r²SCAN run on tetragonal LaRuP (lanthanum ruthenium phosphide) in P4/nmm finished: net magnetic moment μ = 0.00 μB per atom
r2SCAN+rVV10 run on Tl2AlTeI3 in P21 finished: computed VBM–CBM gap = 1.79 eV
r2SCAN+rVV10 run on monoclinic Mg4AsCl5 in C2/m finished: net magnetic moment μ = 0.00 μB per atom
PBE run on H–Si–Si(O)–F surface dimer (ε = −0.5%) finished: combined strain and steric hindrance energy = 0.93 eV per dimer, electron removal energy = 5.71 eV
PBE run on ThAs in Fm-3m finished: net magnetic moment μ = 0.00 μB per atom
r2SCAN+rVV10 run on half-Heusler CaAuBi finished: E_form = -0.79 eV per atom
HSE06 run on LiSbTeO6 in R3 finished: computed VBM–CBM gap = 2.93 eV
vdW-DF3-opt2 run on trigonal Ca2CdBr6 (calcium cadmium bromide) in P-31m finished: E_form = -1.68 eV per atom